Simulation summary

* Si (001) (2×1 phase, H-capped elsewhere), band of the bend of GeH bonded to two Si (the lower in wavenumber of 2 such; one mode per cell) at the reacting site after the step Cl* + H* → HCl(g) (with both atoms from the first of two neighbouring top atoms that aren't dimerised (SiH-Cl and GeH-H); each site atom also has an outer H), 2.4 nm² supercell: r2SCAN+rVV10 (remark: not checked against measurements; this method's intensities are noisy on Si and Ge, and weak ones by twofold or more; the product may have lower forms) IR intensity per cell from the dynamic dipole normal to the surface 0.0 km/mol
* α-cristobalite SiO2(101) with 4.9 single silanols per nm², band of the Si-O stretch of OH bonded to Si (mixed with the motion of the slab's own bonds; the lower in wavenumber of 2 such; one mode per cell) at the reacting site before the step O-Hf(C5H5)(NMe2)2* → O-HfH(C5H5)(NMe2)* + MeN=CH2 (earlier: HfCp(NMe2)3 binds at O-H and loses NMe2 as HNMe2), 1.6 nm² cell: r2SCAN+rVV10 (remark: not checked against measurements) IR intensity per cell from the dynamic dipole normal to the surface 29 km/mol
* β-Si3N4(0001) with 6.0 NH2 and 6.0 NH per nm², band of the antisymmetric N-H stretch of weakly hydrogen-bonded NH2 bonded to Si (2 modes per cell) at the reacting site before the step N-H* + SiMe2(NMe2)2 → N-SiMe2(NMe2)* + HNMe2, 1.5 nm² cell: PBEsol (remark: not checked against measurements; rough, from few k-points) sum of the two in-plane components of the infrared intensity per cell 70 km/mol